First-principles data

When the reaction CH3(g) + H* → CH4(g) (abstraction by a radical) at a surface Si atom on H-terminated Si(110) (1.25 nm² cell) is calculated with HSE06-D3(BJ)//r²SCAN+rVV10 with a ωB97M-V cluster correction (remark: r2SCAN+rVV10 missed its lab check on barriers), the activation energy from the adsorbed state is 0.17 eV, the energy of the activated complex with the isolated reactants taken as zero is 0.05 eV, the back-reaction barrier from the surface-bound products is 1.39 eV and the overall ΔE‡ including the desorption step (greatest rise from any state to any that follows it) is 0.17 eV. We ran HSE06-D3(BJ)//r²SCAN+rVV10 on the reaction O-BCl2* + H2O + H2O → O-BCl(OH)* + HCl + H2O (co-reactant's ligand exchange; following O-H* + BCl3 → O-BCl2* + HCl; the grafted B is bonded to one O of the surface) on alpha-cristobalite SiO2 (101) surface, single silanol coverage 4.9 /nm² (1.63 nm² cell) (remark: r2SCAN+rVV10 missed its lab check on barriers) and found that its activation energy from the adsorbed state is 0.30 eV, its ΔE‡ measured from the infinitely separated reactants is -1.36 eV, its reverse barrier height with respect to the products in their adsorbed state is 0.11 eV and its Ea,overall incl. desorption (largest energy increase from any state to a later one) is 1.19 eV.